Calculations on HfTiCrIr (space group I4/mmm) with DFT (PBEsol) yield a density of electronic states g(E) within roughly 0.4 eV on either side of the Fermi level of 0.817 states/eV per atom, a spin polarisation of the electronic states near the Fermi level of -15.05 %, a Hill shear modulus of 79.18 GPa, an E_Hill of 207.7 GPa, a maximum local spin moment of 0.604 Bohr magnetons and an energy of mixing ΔE_mix (reference states: Hf₂CrIr and Ti₂CrIr, both in space group P4/mmm) of 37.56 meV per atom.